Calculated properties

amorphous indium gallium zinc oxide with an atomic ratio of In:Ga:Zn = 1:3:2, O atom (bonded to 1 Ga and 3 Zn; 2.95 Å from the defect) at an O vacancy holding one H (charge -1; as H on metal; the missing O was bonded to 2 Ga and 1 Zn; nearest metals Ga at 1.5 Å, Ga at 1.6 Å, Zn at 2.0 Å, Ga at 3.5 Å and Zn at 3.5 Å) | r²SCAN (remark: not checked against measurements; a learned potential made the glass; metals trap two of the electrons, and in HSE06 such forms are almost never as stable as charge +1; without the cell's charged background, about 0.2 eV higher per unit of positive charge; with the core hole its sign may differ) | initial-state O 1s core-level binding energy shift relative to the O average in the defect-free film: -0.64 eV | initial-state O 1s core-level shift (CLS) from the same atom's binding energy in the pristine structure: -0.28 eV
amorphous In-Ga-Zn oxide (In:Ga:Zn = 2:1:3), O atom (bonded to 3 In; 3.62 Å from the defect) at interstitial H (charge +1; as a hydroxyl; nearest metals In at 2.5 Å, In at 2.6 Å, Ga at 2.6 Å, Zn at 2.7 Å and In at 2.7 Å) | r²SCAN (remark: not checked against measurements; a learned potential made the glass; without the cell's charged background, about 0.2 eV higher per unit of positive charge; with the core hole its sign may differ) | initial-state O 1s core-level binding energy shift relative to the O average in the defect-free film: -0.29 eV | initial-state O 1s core-level shift (CLS) from the same atom's binding energy in the pristine structure: 0.11 eV
amorphous indium gallium zinc oxide with an atomic ratio of In:Ga:Zn = 1:4:1, interstitial H (charge -1) | r²SCAN (remark: not checked against measurements; a learned potential made the glass; without the cell's charged background, about 0.2 eV higher per unit of positive charge; with the core hole its sign may differ; some sites include a lasting rearrangement of the glass; most sites probably have a lower form) | initial-state O 1s binding energy shift (averaged over O atoms within 4 Å of the defect, relative to the same atoms in the defect-free structure, mean of 32 sites): -0.14 eV | initial-state chemical shift of the O 1s binding energy (average for neighbouring O atoms up to 4 Å from the defect, relative to their own defect-free values, lower end of the range over 32 sites): -0.26 eV | initial-state ΔE$_B$(O 1s) (mean for the defect's O neighbors within 4 Å, referenced to the same atoms in the defect-free cell, highest of 32 sites): 0.03 eV
amorphous In-Ga-Zn oxide (In:Ga:Zn = 5:1:3), O atom (bonded to 2 In and 2 Zn; 3.07 Å from the defect) at interstitial H (charge +1; as a hydroxyl; nearest metals In at 2.5 Å, In at 2.6 Å, Zn at 2.6 Å, In at 2.7 Å and Zn at 2.7 Å) | r²SCAN (remark: not checked against measurements; a learned potential made the glass; without the cell's charged background, about 0.2 eV higher per unit of positive charge; with the core hole its sign may differ) | initial-state O 1s core-level binding energy shift relative to the O average in the defect-free film: 0.21 eV | initial-state O 1s core-level shift (CLS) from the same atom's binding energy in the pristine structure: -0.21 eV
Ga$_2$O$_3$ in the amorphous state, O atom (bonded to 3 Ga; 2.73 Å from the defect) at an O vacancy holding one H (charge -1; as H on metal; the missing O was bonded to 3 Ga; nearest metals Ga at 1.9 Å, Ga at 1.9 Å, Ga at 2.0 Å, Ga at 2.6 Å and Ga at 3.2 Å) | r²SCAN (remark: not checked against measurements; a learned potential made the glass; metals trap two of the electrons; without the cell's charged background, about 0.2 eV higher per unit of positive charge; with the core hole its sign may differ) | initial-state O 1s core-level binding energy shift relative to the O average in the defect-free film: 0.28 eV | initial-state O 1s core-level shift (CLS) from the same atom's binding energy in the pristine structure: -0.17 eV
amorphous Ga-Zn oxide (Ga:Zn = 5:1), O atom (bonded to 3 Ga; 3.47 Å from the defect) at an O vacancy holding two H (charge 0; as two H on metals; the missing O was bonded to 2 Ga and 1 Zn; nearest metals Ga at 1.7 Å, Ga at 1.9 Å, Zn at 2.0 Å, Ga at 3.0 Å and Ga at 3.2 Å) | r²SCAN (remark: not checked against measurements; a learned potential made the glass; with the core hole its sign may differ) | initial-state O 1s core-level binding energy shift relative to the O average in the defect-free film: 0.17 eV | initial-state O 1s core-level shift (CLS) from the same atom's binding energy in the pristine structure: 0.02 eV
amorphous In-Zn oxide (In:Zn = 1:1), O atom (bonded to 1 In and 3 Zn; 3.57 Å from the defect) at interstitial H (charge -1; as a hydroxyl; nearest metals Zn at 2.5 Å, In at 2.6 Å, In at 2.8 Å, Zn at 2.8 Å and In at 3.5 Å) | r²SCAN (remark: not checked against measurements; a learned potential made the glass; it may ionize in a larger cell; metals trap two of the electrons, and in HSE06 such forms are almost never as stable as charge +1; includes a lasting rearrangement of the glass; without the cell's charged background, about 0.2 eV higher per unit of positive charge; with the core hole its sign may differ) | initial-state O 1s core-level binding energy shift relative to the O average in the defect-free film: -0.15 eV | initial-state O 1s core-level shift (CLS) from the same atom's binding energy in the pristine structure: 0.21 eV
amorphous Ga-Zn-O with Ga:Zn = 2:1, O atom (bonded to 1 Ga and 2 Zn; 3.60 Å from the defect) at an O vacancy (charge +2; the missing O was bonded to 2 Ga and 1 Zn; nearest metals Zn at 2.2 Å, Ga at 2.9 Å, Ga at 3.4 Å, Ga at 3.4 Å and Zn at 3.4 Å) | r²SCAN (remark: not checked against measurements; a learned potential made the glass; includes a lasting rearrangement of the glass; without the cell's charged background, about 0.2 eV higher per unit of positive charge; with the core hole its sign may differ) | initial-state O 1s core-level binding energy shift relative to the O average in the defect-free film: -1.06 eV | initial-state O 1s core-level shift (CLS) from the same atom's binding energy in the pristine structure: 0.32 eV
amorphous In-Ga-Zn oxide (In:Ga:Zn = 1:2:1), O atom (bonded to 1 In, 1 Ga and 1 Zn; 3.05 Å from the defect) at an O vacancy holding one H (charge +1; as H on metal; the missing O was bonded to 2 In and 1 Ga; nearest metals Ga at 1.9 Å, In at 2.3 Å, In at 2.3 Å, Zn at 3.0 Å and In at 3.7 Å) | r²SCAN (remark: not checked against measurements; a learned potential made the glass; without the cell's charged background, about 0.2 eV higher per unit of positive charge; with the core hole its sign may differ) | initial-state O 1s core-level binding energy shift relative to the O average in the defect-free film: -0.17 eV | initial-state O 1s core-level shift (CLS) from the same atom's binding energy in the pristine structure: 0.17 eV
amorphous Ga-Zn-O with Ga:Zn = 1:2, O atom (bonded to 4 Zn; 3.31 Å from the defect) at interstitial H (charge -1; as a hydroxyl; nearest metals Zn at 2.4 Å, Zn at 2.6 Å, Zn at 2.6 Å, Zn at 2.6 Å and Zn at 2.7 Å) | r²SCAN (remark: not checked against measurements; a learned potential made the glass; metals trap two of the electrons, and in HSE06 such forms are almost never as stable as charge +1; includes a lasting rearrangement of the glass; without the cell's charged background, about 0.2 eV higher per unit of positive charge; with the core hole its sign may differ) | initial-state O 1s core-level binding energy shift relative to the O average in the defect-free film: -0.06 eV | initial-state O 1s core-level shift (CLS) from the same atom's binding energy in the pristine structure: -0.17 eV
amorphous In-Zn-O with In:Zn = 1:5, O atom (bonded to 2 In and 1 Zn; to 3 In and 1 Zn without the defect; 2.39 Å from the defect) at an O vacancy (charge +2; the missing O was bonded to 3 In and 1 Zn; nearest metals In at 2.3 Å, In at 2.4 Å, In at 2.7 Å, Zn at 2.8 Å and Zn at 3.2 Å) | r²SCAN (remark: not checked against measurements; a learned potential made the glass; without the cell's charged background, about 0.2 eV higher per unit of positive charge; with the core hole its sign may differ) | initial-state O 1s core-level binding energy shift relative to the O average in the defect-free film: 0.51 eV | initial-state O 1s core-level shift (CLS) from the same atom's binding energy in the pristine structure: 0.56 eV
melt-quenched amorphous InGaZnO$_4$ (quench rate 3 K/ps), O atom (bonded to 1 In, 1 Ga and 1 Zn; 2.12 Å from the defect) at an O vacancy (charge +2; the missing O was bonded to 1 Ga and 2 Zn; nearest metals Zn at 2.1 Å, Ga at 2.1 Å, Zn at 2.9 Å, In at 2.9 Å and Ga at 3.1 Å) | r²SCAN (remark: not checked against measurements; a learned potential made the glass; includes a lasting rearrangement of the glass; without the cell's charged background, about 0.2 eV higher per unit of positive charge; with the core hole its sign may differ) | initial-state O 1s core-level binding energy shift relative to the O average in the defect-free film: 0.28 eV | initial-state O 1s core-level shift (CLS) from the same atom's binding energy in the pristine structure: 0.30 eV
amorphous indium gallium zinc oxide with an atomic ratio of In:Ga:Zn = 2:1:2, O atom (bonded to 2 In and 2 Ga; 2.78 Å from the defect) at interstitial H (charge -1; as H on metal; nearest metals Zn at 1.6 Å, In at 2.1 Å, In at 2.6 Å, In at 3.0 Å and In at 3.4 Å) | r²SCAN (remark: not checked against measurements; a learned potential made the glass; usually not the lowest form at this charge; without the cell's charged background, about 0.2 eV higher per unit of positive charge; with the core hole its sign may differ) | initial-state O 1s core-level binding energy shift relative to the O average in the defect-free film: 0.07 eV | initial-state O 1s core-level shift (CLS) from the same atom's binding energy in the pristine structure: -0.11 eV
amorphous Ga-Zn-O with Ga:Zn = 1:1, O atom (bonded to 1 Ga and 3 Zn; to 1 Ga and 2 Zn without the defect; 3.88 Å from the defect) at an O vacancy holding one H (charge -1; as H on metal; the missing O was bonded to 2 Ga and 1 Zn; nearest metals Ga at 1.7 Å, Ga at 2.0 Å, Zn at 2.2 Å, Ga at 3.6 Å and Ga at 3.6 Å) | r²SCAN (remark: not checked against measurements; a learned potential made the glass; metals trap two of the electrons; without the cell's charged background, about 0.2 eV higher per unit of positive charge; with the core hole its sign may differ) | initial-state O 1s core-level binding energy shift relative to the O average in the defect-free film: 0.35 eV | initial-state O 1s core-level shift (CLS) from the same atom's binding energy in the pristine structure: 0.41 eV
amorphous In-Zn oxide (In:Zn = 1:2), O atom (neighbours Zn at 1.95 Å (which has 4 O), Zn at 1.96 Å (4 O), In at 2.09 Å (5 O), Zn at 2.14 Å (4 O)), defect-free, quenched sample 7 | r²SCAN (remark: not checked against measurements; a learned potential made the glass) | initial-state O 1s core-level binding energy shift relative to the O average in the defect-free film: 0.19 eV
amorphous In-Zn-O with In:Zn = 5:1, O atom (bonded to 3 In; 3.99 Å from the defect) at interstitial H (charge -1; as H on metal; nearest metals Zn at 1.7 Å, In at 1.9 Å, In at 2.3 Å, In at 3.1 Å and In at 3.4 Å) | r²SCAN (remark: not checked against measurements; a learned potential made the glass; usually not the lowest form at this charge; without the cell's charged background, about 0.2 eV higher per unit of positive charge; with the core hole its sign may differ) | initial-state O 1s core-level binding energy shift relative to the O average in the defect-free film: -0.38 eV | initial-state O 1s core-level shift (CLS) from the same atom's binding energy in the pristine structure: 0.05 eV
amorphous In-Ga-O with In:Ga = 3:1, O atom (bonded to 3 In and 1 Ga; 3.86 Å from the defect) at an O vacancy (charge +2; the missing O was bonded to 2 In and 1 Ga; nearest metals Ga at 2.0 Å, In at 2.5 Å, In at 3.0 Å, In at 3.2 Å and Ga at 3.4 Å) | r²SCAN (remark: not checked against measurements; a learned potential made the glass; includes a lasting rearrangement of the glass; without the cell's charged background, about 0.2 eV higher per unit of positive charge; with the core hole its sign may differ) | initial-state O 1s core-level binding energy shift relative to the O average in the defect-free film: 0.51 eV | initial-state O 1s core-level shift (CLS) from the same atom's binding energy in the pristine structure: 0.05 eV
amorphous In-Ga-Zn oxide (In:Ga:Zn = 3:2:1), O atom (bonded to 1 In and 2 Ga; 2.74 Å from the defect) at interstitial H (charge -1; as a hydroxyl; nearest metals In at 2.6 Å, In at 2.6 Å, Ga at 2.7 Å, In at 2.7 Å and Ga at 3.0 Å) | r²SCAN (remark: not checked against measurements; a learned potential made the glass; it may ionize in a larger cell; metals trap two of the electrons, and in HSE06 such forms are almost never as stable as charge +1; without the cell's charged background, about 0.2 eV higher per unit of positive charge; with the core hole its sign may differ) | initial-state O 1s core-level binding energy shift relative to the O average in the defect-free film: 0.16 eV | initial-state O 1s core-level shift (CLS) from the same atom's binding energy in the pristine structure: -0.37 eV
amorphous In-Zn-O with In:Zn = 2:1, O atom (bonded to 2 In and 2 Zn; 2.94 Å from the defect) at an O vacancy holding two H (charge 0; as two H on metals; the missing O was bonded to 3 In and 1 Zn; nearest metals In at 2.0 Å, In at 2.1 Å, In at 2.4 Å, Zn at 2.7 Å and In at 3.3 Å) | r²SCAN (remark: not checked against measurements; a learned potential made the glass; with the core hole its sign may differ) | initial-state O 1s core-level binding energy shift relative to the O average in the defect-free film: -0.12 eV | initial-state O 1s core-level shift (CLS) from the same atom's binding energy in the pristine structure: -0.04 eV
amorphous indium gallium zinc oxide with an atomic ratio of In:Ga:Zn = 1:1:2, O atom (bonded to 2 In and 2 Zn; 2.50 Å from the defect) at an O vacancy holding one H (charge -1; as H on metal; the missing O was bonded to 2 In and 2 Zn; nearest metals Zn at 1.7 Å, Zn at 2.0 Å, In at 2.1 Å, In at 2.1 Å and In at 3.1 Å) | r²SCAN (remark: not checked against measurements; a learned potential made the glass; it may ionize in a larger cell; metals trap two of the electrons, and in HSE06 such forms are almost never as stable as charge +1; without the cell's charged background, about 0.2 eV higher per unit of positive charge; with the core hole its sign may differ) | initial-state O 1s core-level binding energy shift relative to the O average in the defect-free film: 0.52 eV | initial-state O 1s core-level shift (CLS) from the same atom's binding energy in the pristine structure: 0.03 eV
amorphous In-Ga-O with In:Ga = 2:1, O atom (bonded to 2 In and 1 Ga; 3.31 Å from the defect) at interstitial H (charge -1; as H on metal; nearest metals In at 1.9 Å, In at 2.0 Å, In at 2.3 Å, Ga at 3.2 Å and In at 3.3 Å) | r²SCAN (remark: not checked against measurements; a learned potential made the glass; usually not the lowest form at this charge; without the cell's charged background, about 0.2 eV higher per unit of positive charge; with the core hole its sign may differ) | initial-state O 1s core-level binding energy shift relative to the O average in the defect-free film: -0.16 eV | initial-state O 1s core-level shift (CLS) from the same atom's binding energy in the pristine structure: -0.16 eV
amorphous In-Ga-Zn oxide (In:Ga:Zn = 4:2:3), O atom (bonded to 2 In and 2 Zn; 3.55 Å from the defect) at an O vacancy holding two H (charge 0; as two H on metals; the missing O was bonded to 1 In, 1 Ga and 2 Zn; nearest metals Ga at 1.6 Å, Zn at 1.9 Å, In at 2.5 Å, Zn at 2.7 Å and Zn at 3.4 Å) | r²SCAN (remark: not checked against measurements; a learned potential made the glass; with the core hole its sign may differ) | initial-state O 1s core-level binding energy shift relative to the O average in the defect-free film: 0.01 eV | initial-state O 1s core-level shift (CLS) from the same atom's binding energy in the pristine structure: -0.32 eV
amorphous indium gallium zinc oxide with an atomic ratio of In:Ga:Zn = 10:1:1, O atom (bonded to 3 In and 1 Ga; 2.52 Å from the defect) at an O vacancy holding two H (charge 0; as two H on metals; the missing O was bonded to 2 In and 1 Ga; nearest metals In at 1.8 Å, In at 2.1 Å, Ga at 2.9 Å, In at 3.2 Å and In at 3.5 Å) | r²SCAN (remark: not checked against measurements; a learned potential made the glass; with the core hole its sign may differ) | initial-state O 1s core-level binding energy shift relative to the O average in the defect-free film: 0.41 eV | initial-state O 1s core-level shift (CLS) from the same atom's binding energy in the pristine structure: 0.12 eV
amorphous indium gallium zinc oxide with an atomic ratio of In:Ga:Zn = 2:3:1, O atom (bonded to 1 In and 2 Ga; 2.59 Å from the defect) at interstitial H (charge -1; as H on metal; nearest metals In at 1.7 Å, In at 3.0 Å, Ga at 3.1 Å, Ga at 3.3 Å and Ga at 3.6 Å) | r²SCAN (remark: not checked against measurements; a learned potential made the glass; usually not the lowest form at this charge; without the cell's charged background, about 0.2 eV higher per unit of positive charge; with the core hole its sign may differ) | initial-state O 1s core-level binding energy shift relative to the O average in the defect-free film: -0.45 eV | initial-state O 1s core-level shift (CLS) from the same atom's binding energy in the pristine structure: -0.23 eV